Relaxed structures from a DFT study of these cases:
- solid Cd(C8H18O4)(hfac)2 (C8H18O4 has SMILES COCCOCCOCCOC); molecular crystal
- gaseous Cd(C8H18O4)(hfac)2 (C8H18O4 has SMILES COCCOCCOCCOC)

They can include metastable forms, forms that only their symmetry keeps from distorting, and reference structures, such as a clean host or a free molecule. Many lattices were held, and may come from another functional.

The crystal (CdC18H20O8F12), relaxed in rev-vdW-DF2 with the lattice free:
{"group": "Pna2_1", "cell": {"a": 15.412, "b": 11.713, "c": 14.329}, "sites": [["C", "4a", 0.0175, 0.6814, 0.4984], ["C", "4a", 0.0331, 0.4416, 0.2736], ["C", "4a", 0.0392, 0.6915, 0.0409], ["C", "4a", 0.0505, 0.6064, 0.7691], ["C", "4a", 0.0974, 0.3996, 0.5369], ["C", "4a", 0.1026, 0.6986, 0.4488], ["C", "4a", 0.1082, 0.3539, 0.2808], ["C", "4a", 0.1115, 0.7253, 0.1058], ["C", "4a", 0.122, 0.4005, 0.9828], ["C", "4a", 0.1268, 0.0714, 0.8452], ["C", "4a", 0.128, 0.5451, 0.7599], ["C", "4a", 0.1393, 0.8585, 0.2314], ["C", "4a", 0.1397, 0.0867, 0.675], ["C", "4a", 0.1411, 0.0218, 0.7574], ["C", "4a", 0.1427, 0.9957, 0.9321], ["C", "4a", 0.163, 0.0255, 0.5825], ["C", "4a", 0.1652, 0.7869, 0.3145], ["C", "4a", 0.2122, 0.6158, 0.7513], ["Cd", "4a", 0.0363, 0.3001, 0.7665], ["F", "4a", 0.0848, 0.0175, 0.001], ["F", "4a", 0.0863, 0.2592, 0.3312], ["F", "4a", 0.0922, 0.0173, 0.5261], ["F", "4a", 0.1313, 0.3171, 0.1936], ["F", "4a", 0.1386, 0.8815, 0.9131], ["F", "4a", 0.1793, 0.4007, 0.321], ["F", "4a", 0.1944, 0.9173, 0.5946], ["F", "4a", 0.1999, 0.7303, 0.7603], ["F", "4a", 0.2236, 0.0167, 0.968], ["F", "4a", 0.2246, 0.0853, 0.5346], ["F", "4a", 0.2294, 0.0836, 0.3178], ["F", "4a", 0.2499, 0.5979, 0.6662], ["H", "4a", 0.006, 0.7686, 0.0142], ["H", "4a", 0.013, 0.2353, 0.0147], ["H", "4a", 0.0287, 0.6344, 0.5644], ["H", "4a", 0.0551, 0.6991, 0.7731], ["H", "4a", 0.0657, 0.6432, 0.9807], ["H", "4a", 0.0794, 0.4465, 0.473], ["H", "4a", 0.1083, 0.9381, 0.2551], ["H", "4a", 0.114, 0.4495, 0.0481], ["H", "4a", 0.13, 0.3189, 0.5184], ["H", "4a", 0.131, 0.6163, 0.4269], ["H", "4a", 0.1402, 0.6495, 0.1398], ["H", "4a", 0.1413, 0.4517, 0.5795], ["H", "4a", 0.1487, 0.7426, 0.4957], ["H", "4a", 0.1529, 0.3177, 0.9986], ["H", "4a", 0.1587, 0.9321, 0.7537], ["H", "4a", 0.1625, 0.4486, 0.9337], ["H", "4a", 0.1626, 0.771, 0.0668], ["H", "4a", 0.1934, 0.7038, 0.2931], ["H", "4a", 0.1966, 0.8796, 0.1887], ["H", "4a", 0.2136, 0.8331, 0.357], ["O", "4a", 0.0211, 0.378, 0.5915], ["O", "4a", 0.0392, 0.3836, 0.9392], ["O", "4a", 0.0569, 0.5442, 0.2695], ["O", "4a", 0.075, 0.801, 0.1751], ["O", "4a", 0.0875, 0.7679, 0.3676], ["O", "4a", 0.1062, 0.1731, 0.8647], ["O", "4a", 0.1225, 0.1912, 0.6649], ["O", "4a", 0.1414, 0.4385, 0.757]]}

A free molecule (18 C, 1 Cd, 12 F, 20 H and 8 O atoms), relaxed in rev-vdW-DF2:
59
pbc="F F F"
H 3.257 -1.183 3.065
H -2.705 2.914 -2.742
H 3.3 1.489 -0.233
H 2.88 1.84 -1.939
H 4.236 0.705 -1.558
H -2.041 1.789 2.795
H -0.302 1.645 3.222
H -1.545 0.856 4.26
H 1.841 0.176 -3.204
H 3.057 -1.095 -2.821
H -3.143 -0.105 1.936
H -2.656 -1.135 3.333
H 1.252 -2.388 -1.607
H 0.939 -2.158 -3.37
H -1.313 -2.578 1.745
H -3.084 -2.565 1.405
H -1.26 -2.543 -2.99
H -2.211 -1.127 -2.431
H -0.81 -3.115 -0.533
H -2.558 -3.135 -0.966
F 1.081 -3.949 2.437
F 3.208 -3.484 2.734
F 2.453 -3.928 0.721
F 3.917 2.278 2.374
F 3.982 0.801 3.998
F 2.348 2.264 3.915
F -1.124 3.619 -4.346
F 0.203 1.87 -4.447
F 0.903 3.73 -3.509
F -4.741 2.846 -1.549
F -4.307 2.926 0.602
F -4.676 0.992 -0.374
O 2.317 -0.031 -1.187
O -1.121 -0.054 2.428
O 0.882 -1.682 0.78
O 1.483 1.187 1.526
O 0.261 1.934 -1.564
O -1.972 1.502 0.192
C 2.499 -0.843 2.365
C -2.041 2.47 -2.006
C 1.8 -1.816 1.635
C 2.283 0.54 2.26
C -0.666 2.395 -2.284
C -2.571 2.038 -0.784
O -0.211 -0.965 -2.108
O -1.907 -1.456 0.091
C 3.241 1.066 -1.241
C -1.269 1.13 3.226
C 2.155 -3.299 1.894
C 3.146 1.466 3.152
C -0.179 2.922 -3.655
C -4.085 2.214 -0.537
C 2.121 -0.609 -2.477
C -2.354 -0.772 2.331
C 1.029 -1.646 -2.394
C -2.162 -1.953 1.413
C -1.377 -1.802 -2.18
C -1.662 -2.492 -0.864
Cd -0.02 0.304 0.066

A free molecule (18 C, 1 Cd, 12 F, 20 H and 8 O atoms), relaxed in rev-vdW-DF2:
59
pbc="F F F"
H 3.129 -1.504 3.065
H -2.338 3.117 -2.82
H 4.318 0.388 -1.351
H 3.404 1.228 -0.045
H 3.087 1.649 -1.756
H -2.035 1.907 2.772
H -0.325 1.634 3.258
H -1.657 0.923 4.239
H 1.941 0.123 -3.096
H 3.025 -1.261 -2.711
H -3.241 0.09 1.868
H -2.853 -0.989 3.259
H 1.077 -2.423 -1.598
H 0.843 -2.114 -3.361
H -1.564 -2.49 1.676
H -3.321 -2.357 1.29
H -1.39 -2.32 -3.065
H -2.241 -0.854 -2.475
H -1.058 -3.016 -0.619
H -2.788 -2.881 -1.1
F 0.814 -4.163 2.117
F 2.907 -3.778 2.658
F 2.342 -3.989 0.547
F 3.976 0.378 4.091
F 2.375 1.877 4.168
F 3.925 1.999 2.612
F 1.38 3.746 -3.28
F -0.592 3.827 -4.238
F 0.595 1.98 -4.325
F -4.27 3.046 0.374
F -4.57 1.191 -0.767
F -4.465 3.121 -1.812
O 2.326 -0.176 -1.072
O -1.232 0.008 2.41
O 0.709 -1.744 0.786
O 1.49 1.042 1.665
O 0.473 1.984 -1.42
O -1.919 1.63 0.14
C 2.387 -1.083 2.391
C -1.758 2.633 -2.039
C 1.634 -1.973 1.613
C 2.247 0.313 2.366
C -0.368 2.504 -2.202
C -2.41 2.199 -0.878
O -0.243 -0.866 -2.096
O -2.039 -1.296 0.034
C 3.347 0.831 -1.064
C -1.326 1.19 3.22
C 1.94 -3.482 1.75
C 3.145 1.136 3.322
C 0.249 3.034 -3.518
C -3.938 2.405 -0.78
C 2.125 -0.703 -2.383
C -2.505 -0.631 2.271
C 0.944 -1.641 -2.366
C -2.362 -1.805 1.335
C -1.47 -1.602 -2.23
C -1.848 -2.315 -0.949
Cd -0.029 0.325 0.123
